Cu4Zn3Ga [Im-3m] / r2SCAN meta-GGA / ΔEf: -0.10 eV/atom
ZnCoO2 [Pmc2_1] / r2SCAN+U / bulk elastic modulus: 148 GPa
Ag3SbTe4 [I-42m] / r2SCAN meta-GGA / G: 12 GPa / Young's modulus: 32 GPa
TiNi11Be8 [P4/mmm], (113) surface, no spin / r2SCAN meta-GGA / surface energy per unit area: 2.68 J m⁻²
Pt5Si3 [Pbam] / r2SCAN meta-GGA / calculated density: 14.55 g/cc / energy above the lowest-energy combination of other phases: 202 meV/atom / cohesive energy per atom: 5.85 eV/atom / DOS at the Fermi level: 0.25 per eV per atom
TiV5C6 [C2/m] / r2SCAN meta-GGA / magnetization M: 0.00 μB/atom
rutile-type ZrO2 [P4_2/mnm] / r2SCAN meta-GGA / calculated density: 5.30 g/cc / energy above the lowest-energy combination of other phases: 62 meV/atom / cohesive energy per atom: 7.45 eV/atom [experiment: ZrO2 (phase not stated): cohesive energy = 7.573 eV per atom (heats of formation); ZrO2 (α, P21/c): density = 5.68 g/cm³]
Cs2Cu2GeSe4 [Ibam] / HSE06 hybrid DFT / computed bandgap: 2.18 eV
(NO)(PF6) [P2_1] / r2SCAN+rVV10 / calculated density: 2.82 g/cc / cohesive energy per atom: 3.97 eV/atom
FeSeS [P213] / r2SCAN+rVV10 / volume: 14.4 Å³ per atom
Cs4Cd3Te7 [Cm] / r2SCAN+rVV10 / calculated density: 5.04 g/cc / energy above the lowest-energy combination of other phases: 51 meV/atom / cohesive energy per atom: 2.60 eV/atom
LaAgTi2O6 [R32] / r2SCANh / computed bandgap: 2.66 eV
CaMg4SnBi2 [R-3m] / HSE06 hybrid DFT / computed bandgap: 0.83 eV
Cu2NiTiO4 [Pbcm] / r2SCAN+U / volume: 11.2 Å³ per atom
Sc2ZnB6 [Pmma], spin-orbit: if heavy / r2SCAN meta-GGA / r2SCAN electron-phonon resistivity at room temperature in the lowest-resistivity direction, including any SOC correction: 8.10 uOhm cm / resistivity anisotropy ρ_max/ρ_min (r2SCAN, with any spin-orbit correction): 3.02 / r2SCAN Ziman electron-phonon resistivity at 77 K, SOC-corrected where applicable: 0.65 uOhm cm / phonon-limited TCR at room temperature: 0.532 % per K / electron Drude lifetime τD at room temperature from r2SCAN, with spin–orbit correction if any: 20.2 fs / ħω_p (r2SCAN, incl. any SOC correction): 4.23 eV
Tl2Ag2TeS [P21/m] / r2SCAN meta-GGA / magnetization M: 0.00 μB/atom